| Compound | Symmetry | Case | Method | Remark | Highest optical phonon frequency at Γ [cm⁻¹] |
|---|---|---|---|---|---|
| rhombohedral SnPb₃MgTe₅ | R3m | - | PET-OMAD-S (machine-learned potential) | without LO-TO splitting | 202 |
| CuC2NH2Br | P-1 | +2.4% biaxial strain in the (010) plane | rVV10 | without LO-TO splitting | 3108 |
| tetragonal GaCs₂Cl₅ | I4mm | - | PET-OMAD-S (machine-learned potential) | without LO-TO splitting | 338 |
| rhombohedral Te₂As₂S | R3̄m | - | rVV10 | without LO-TO splitting | 213 |